First-principles data

When a substitutional W impurity at a lattice site 0.7 Å beneath the (111) surface of Mo is calculated with BEEF-vdW on rescaled rev-vdW-DF2 geometries (remark: the same calculation in rev-vdW-DF2 missed its lab check on pure metals), the E_f(W_Mo) with respect to solid W and Mo is 0.13 eV and the solute segregation energy (zero at the corresponding site 5.2 Å deep, negative where this site is more stable) is 0.11 eV. When the formation of SH⁻ and neutral SH by electron attachment to gas-phase H2S2 (parent molecule: disulfane) is calculated with PBE0-D3(BJ)//ωB97X-D3(BJ) (remark: not checked against measurements), the thermochemical threshold at 0 K is 0.52 eV. When an unsupported (100) film with a thickness of 0.39 nm, made of platinum (#225) (2-atomic-layer-thick film) is calculated with r²SCAN on rescaled PBEsol geometries (remark: this method missed its lab check on elements' work functions), the work function is 5.80 eV. When the etch step ClF3(g) → ClF (near the surface, with no covalent bond to it) + 2 F (together on the site's own Si), with the surface's Si-Si (the named bond) parted (the first reaction of ClF3 near the Si-Si back bond of (*Si)3SiF) on Si(111) with a full layer of F, one on each top Si atom (1.15 nm² surface cell) is calculated with r²SCAN+rVV10, the change in zero-point energy on adsorption, before reaction is 0.02 eV and the ZPVE correction to ΔE_rxn (product relative to separated reactants) is -0.02 eV. When a C atom (in CH3O3S; bonded to 3 H and S) of reacted MeSO3H (split into CH3O3S (on Al) and H (on O)) on amorphous Al2O3 surface at a coverage of 7.2 OH per nm² (surface coverage 0.90 nm⁻²) is calculated with r²SCAN ΔSCF on r²SCAN+rVV10 geometries (remark: not checked against measurements; one small patch, and a learned potential made the glass; the surface is metastable, as it has a lower form; other products may be lower), the ΔBE(C 1s) vs. C bonded to 3 H and S in CH3SO3H(g) is -0.74 eV, the initial-state part of the C 1s shift (relative to C bonded to 3 H and S in gaseous MeSO3H) is 0.02 eV and the final-state (screening) part of the C 1s shift (relative to C bonded to 3 H and S in gaseous MeSO3H) is -0.76 eV. When the nearest metal to an H on metal at an O vacancy holding two H (charge +2) in amorphous InGaZnO4 is calculated with HSE06 on r²SCAN geometries (remark: such values missed their lab check; a learned potential made the glass; some sites include a lasting rearrangement of the glass), the absolute ⁶⁷Zn C_Q (mean of 5 sites where that metal is Zn) is 19.5 MHz, the 5-site minimum of the magnitude of C_Q = eQV_zz/h for Zn-67 where the atom in question is Zn is 13.6 MHz, the unsigned ⁶⁷Zn QCC (C_Q), max. over 5 Zn sites is 27.1 MHz, the 1σ spread in the magnitude of C_Q(⁶⁷Zn) across 5 Zn sites is 5.0 MHz, the ⁷¹Ga QCC magnitude (C_Q), avg. of 6 sites where the metal is Ga is 15.7 MHz and the ⁷¹Ga nuclear quadrupole coupling constant C_Q (smallest absolute value, 6 sites with Ga in that position) is 9.2 MHz. When the reaction cyclo[CH2CH2CH2CH2CH2CH]* → cyclo[CH2CH2CH2CH2CHCH]* + H* on Cu(111) is calculated with r²SCAN+rVV10//rev-vdW-DF2 (remark: not checked against measurements), the reaction energy E_rxn, non-interacting separate adsorbates is -0.15 eV. When a Pt dopant on a Ta site in tantalum carbide (#225) is calculated with r²SCAN (remark: not checked against measurements), the dissolution energy of Pt with elemental bulk Pt and Ta as reference states is 5.38 eV. We ran r²SCAN on an Ag dopant on a Ti site in titanium nitride (remark: not checked against measurements) and found that its trace of the relaxation volume tensor is 6.1 Å3, its strain derivative of the formation energy under tensile biaxial strain in the (001) plane is -177 meV/% and its strain coefficient of the formation energy for uniaxial stress along [100], tension positive is -73 meV/%. When the reactant complex of the gas-phase abstraction Ru(PhEt)(chd) + H → Ru(cyclo[C(CHCH3)CHCHCHCHCH])(chd) + H2 (doublet; PhEt: ethylbenzene, chd: 1,3-cyclohexadiene) is calculated with ωB97X-D3(BJ), the C–H distance (bond broken in the reaction) is 1.10 Å, the Mayer bond order (MBO) of the C–H bond cleaved during the reaction is 0.94, the hydrogen–hydrogen distance for the bond formed by the reaction is 3.04 Å and the Mayer bond index for the H-H bond formed by the reaction is 0.00. When the gas-phase reaction ZrCl3(NHiPr) → ZrCl3(NH2) + propene is calculated with CCSD(T)//PBE0-D3(BJ) (remark: not checked against measurements), the ΔrH(298 K) is 79.9 kJ/mol. We ran transition-state theory on rev-vdW-DF2//r²SCAN+rVV10 on the reaction Hf(NMe2)4 → C8H23HfN4* + H* (by C-H scission; Hf(NMe2)4 = tetrakis(dimethylamido)hafnium) at a full inhibitor layer of 1,2-ethanedithiol (bound by ethanedithiol → C2H4* + 2 S* + H2; 2.0 per nm²), less one molecule per cell, on bare tungsten(110) (supercell area 1.48 nm², p_gas = 10 Pa) (remark: not checked against measurements; with estimated vibrations) and found that its Arrhenius Ea of the reaction from the adsorbed state at 250 °C is 0.29 eV, its log10 k_fwd (k_fwd in s⁻¹, adsorbed reactant) at 250 °C is 10.3, its log10 of the backward rate constant (s⁻¹) at 250 °C is 9.6 and its log10 of the reactive sticking coefficient at 250 °C is -0.9. We ran rev-vdW-DF2 on a single Al_Sc defect 2.6 Å beneath the Sc-terminated ScSi(010) surface (axes c < a < b) (remark: this method missed its lab check on pure metals; reference state: run without spin, though it may be magnetic) and found that its solute segregation energy (zero at the corresponding site 4.8 Å deep, negative where this site is more stable) is 0.04 eV. We ran rev-vdW-DF2 on CHCHC(ads) → CCHC(ads) + H(ads) on Rh(111) at an I precoverage of 4.0 nm⁻² (surface cell area 1.01 nm²) and found that its stretched C-H bond length in the TS geometry (bond breaking) is 1.65 Å, its ν_imag of the transition state (magnitude, slab frozen) is 796 cm-1, its q_Bader(ads) at the TS is -0.57 e and its ZPE difference between transition state and initial state is -0.15 eV. We ran r²SCAN on HSE06 geometries on a Na dopant on a Hf site in monoclinic hafnium oxide (#14) (charge -2, spin 1/2, about C1 symmetry, nucleus: O with 1 O at 2.15 Å and 4 Hf at 2.19 to 2.31 Å, 2.15 Å from the atom with the most spin) (remark: this charge is never the stable one; in a test radical the isotropic part was over 25% off the all-electron value) and found that its ¹⁷O Fermi contact term is -77.4 MHz and its uniaxial hyperfine constant b of the oxygen-17 nucleus (A∥ = a + 2b) is -46.1 MHz. We ran r²SCAN ΔSCF on the O vacancy paired with a N dopant on an O site in α-quartz silica (#154) (charge -1, atom: N with 2 Si at 1.62 Å, part of the defect) (remark: such values missed their lab check) and found that its ΔEB(N 1s) relative to N_O (q = -1) is 0.02 eV, its initial-state component of the N 1s XPS chemical shift, referenced to nitrogen substituting for oxygen in the -1 charge state is 0.21 eV and its final-state relaxation contribution to the N 1s BE shift (reference: N on the O sublattice at charge -1) is -0.19 eV. We ran HSE06 on r²SCAN geometries on an O atom (bonded to 1 In, 1 Ga and 1 Zn; 3.25 Å from the defect) at an O vacancy (charge 0; the missing O was bonded to 1 In and 2 Ga; nearest metals Ga at 1.5 Å, Ga at 1.6 Å, In at 2.3 Å, Zn at 3.1 Å and Ga at 3.4 Å) in amorphous In-Ga-Zn oxide (In:Ga:Zn = 1:1:2) (remark: such values missed their lab check; a learned potential made the glass) and found that its ¹⁷O C_Q is 5.77 MHz. When a Sb dopant on a Zn site in zinc oxide (net charge +3 e) is calculated with GGA-PBEsol, the d_Sb–O (3 nearest O) is 1.93 Å, the Sb–O stretching force constant for the 3 nearest O neighbors is 19.6 eV/Å², the 4th shortest Sb–O interatomic distance is 1.94 Å and the bond-stretching force constant k between Sb and its 4th closest O atom is 18.6 eV/Å². We ran GGA-PBEsol on WAl4 (Cm) (r2SCAN structure, axes c < a < b) and found that its ⟨vF⟩ is 3.21 ×10⁵ m/s. When an In atom (bonded to 6 O; 3.20 Å from the defect) at interstitial H (charge -1; as a hydroxyl; nearest metals Zn at 2.3 Å, Zn at 2.3 Å, Zn at 2.5 Å, In at 2.7 Å and In at 3.1 Å) in amorphous In-Ga-Zn-O (In:Ga:Zn = 4:2:3) is calculated with r²SCAN (remark: not checked against measurements; a learned potential made the glass; it may ionize in a larger cell; metals trap two of the electrons, and in HSE06 such forms are almost never as stable as charge +1; without the cell's charged background, about 0.2 eV higher per unit of positive charge; with the core hole its sign may differ), the initial-state ΔBE(In 1s) vs. the In mean in the defect-free film is -0.07 eV and the In 1s binding energy shift without final-state effects, relative to the same atom in the absence of the defect is -0.11 eV. When an H atom (of a hydroxyl; nearest O at 0.973 and 2.60 Å; its O has Zn at 2.07 Å (which has 4 O), Zn at 2.08 Å (4 O), In at 2.30 Å (5 O); H at 1.82 Å) at an O vacancy holding two H (charge +2; as one H on metal and a hydroxyl; the missing O was bonded to 3 In; nearest metals In at 2.1 Å, In at 2.2 Å, In at 2.9 Å, Zn at 3.5 Å and In at 3.6 Å) in amorphous ternary oxide containing indium and zinc in a mole ratio of 1 to 5 is calculated with HSE06 on r²SCAN geometries (remark: such values missed their lab check, which had only other elements; a learned potential made the glass), the ²H NMR quadrupolar coupling parameter C_Q is 0.281 MHz and the electric-field-gradient (EFG) asymmetry η is 0.02. We ran HSE06 on r²SCAN geometries on an O atom (bonded to 3 In and 1 Ga; to 2 In and 1 Ga without the defect; 2.49 Å from the defect) at interstitial H (charge -1; as H on metal; nearest metals Zn at 1.8 Å, In at 2.0 Å, In at 2.1 Å, Zn at 3.2 Å and In at 3.3 Å) in amorphous In-Ga-Zn-O (In:Ga:Zn = 10:1:1) (remark: such values missed their lab check; a learned potential made the glass; usually not the lowest form at this charge) and found that its ¹⁷O C_Q is 2.20 MHz. When amorphous In-Ga-Zn oxide (In:Ga:Zn = 5:1:3) (defect-free) is calculated with LAK ΔSCF on r²SCAN geometries (remark: such values missed their lab check; a learned potential made the glass), the change in the mean binding-energy difference O 1s less Ga 2p (relative to crystalline β-Ga2O3, mean over 4 quenched samples) is -0.41 eV, the change in the mean binding-energy difference O 1s less Ga 2p (relative to crystalline β-Ga2O3, lowest of 4 quenched samples) is -0.57 eV, the change in the mean binding-energy difference O 1s less Ga 2p (relative to crystalline β-Ga2O3, highest of 4 quenched samples) is -0.25 eV, the 1σ spread of the change in the mean binding energy difference (O 1s − Ga 2p) across 4 quenched samples is 0.13 eV, the change in the mean binding-energy difference O 1s less In 3d (relative to crystalline In2O3, mean over 4 quenched samples) is 0.01 eV and the change in the mean binding-energy difference O 1s less In 3d (relative to crystalline In2O3, lowest of 4 quenched samples) is -0.05 eV. We ran TASK on an O vacancy near the interface of orthorhombic Hf0.5Zr0.5O2(100) on amorphous SiO2 (3.0 Å into the orthorhombic Hf0.5Zr0.5O2 from interface 2, at a site bonded to 2 Hf + 1 Zr) (remark: one site in one model; not converged with the cell's size; the same calculation in HSE06 missed its lab check) and found that its effective U for charge state +1 is 0.51 eV. When surface decomposition of SiF3* to SiF2* + F* on the Si termination of NiSi2(111) is calculated with RPBE//rev-vdW-DF2 (remark: not checked against measurements), the reaction energy E_rxn, non-interacting separate adsorbates is 0.35 eV. We ran PBE0-D3(BJ)//ωB97X-D3(BJ) on the gas-phase dissociative ionization e⁻ + MoMeCl → MoCl + CH3⁺ + 2 e⁻ (remark: not checked against measurements) and found that its thermochemical threshold at 0 K is 12.29 eV. When the gas-phase dissociation isoprene → CH2CHCCH2 + CH3 (parent molecule: 2-methyl-1,3-butadiene) is calculated with B2GP-PLYP-D3(BJ)//ωB97X-D3(BJ) (remark: not checked against measurements), the BDE(0 K) is 3.81 eV. When an O atom (bonded to 3 In and 1 Ga; 2.99 Å from the defect) at an O vacancy holding two H (charge 0; as two H on metals; the missing O was bonded to 1 In and 2 Ga; nearest metals Ga at 1.9 Å, Ga at 2.0 Å, In at 2.2 Å, In at 3.2 Å and Ga at 3.2 Å) in amorphous ternary oxide containing indium and gallium in a mole ratio of 1 to 1 is calculated with HSE06 on r²SCAN geometries (remark: such values missed their lab check; a learned potential made the glass), the ¹⁷O C_Q is 2.96 MHz. We ran CCSD(T)//ωB97X-D3(BJ) on the gas-phase addition reaction of MoOCl4 with SiH4 giving MoH(SiH3O)Cl4 (remark: not checked against measurements; a species has a lower, rearranged form) and found that its reaction enthalpy ΔHr (298 K) is 12.8 kJ/mol. We ran PBE0-D3(BJ) on r²SCAN+rVV10 geometries on the reaction P=O + H2O → P(OH)-OH of one molecule with one P=O bond in Si28B6P4O75 glass (a borophosphosilicate with Si, B and P in the atomic proportions 14:3:2) (at one 1.46 Å bond picked for a low product, with the attacked P bonded to 4 O, and the double bond's O to 1 P) (remark: barely checked against measurements; the glass is a bond-switching model; probably about 0.2 eV too low, to judge by coupled cluster on molecules) and found that its transition-state energy relative to the gas-phase molecule and pristine glass is 1.52 eV. We ran transition-state theory on CCSD(T)//PBE0-D3(BJ) on the gas-phase reaction GeEt4 + NH3 → GeEt3(NH2) + C2H6 (remark: not checked against measurements; the barrier from the reactants' complex may be much higher) and found that its decadic logarithm of the rate per molecule (s⁻¹) at T = 200 °C with 100 Pa of the co-reactant is -23.8, its decadic logarithm of the rate per molecule (s⁻¹) at T = 300 °C with 100 Pa of the co-reactant is -19.1 and its decadic logarithm of the rate per molecule (s⁻¹) at T = 400 °C with 100 Pa of the co-reactant is -15.8. We ran rev-vdW-DF2 on the reaction Ti(CH3)* + H* → Ti* + CH4* on Si-terminated C49-TiSi2(021) (axes a < c < b) (remark: the saddle is only one stage's, and another may be higher; DFT didn't follow the whole path) and found that its stretched Ti-C bond length in the TS geometry (bond breaking) is 2.17 Å, its forming C-H bond distance at the TS is 1.68 Å, its ν_imag of the transition state (magnitude, slab frozen) is 883 cm-1, its q_Bader(ads) at the TS is 0.66 e and its ZPE difference between transition state and initial state is -0.06 eV.